| Formula | Symmetry | Method | Electron occupation of the 4d subshell per zirconium atom | Electron occupation of the 4s subshell per germanium atom | Centre of gravity of the occupied Ge 4s states with respect to the top of the valence band [eV] | Electron occupation of the 4p subshell per germanium atom | Electron occupation of the 4p subshell per selenium atom | Centre of gravity of the occupied Se 4p states with respect to the top of the valence band [eV] |
|---|---|---|---|---|---|---|---|---|
| ZrGeSeS3 | No. 36 | r²SCAN+rVV10 | 2.8 | 1.5 | -8.17 | 2.2 | 4.5 | -2.70 |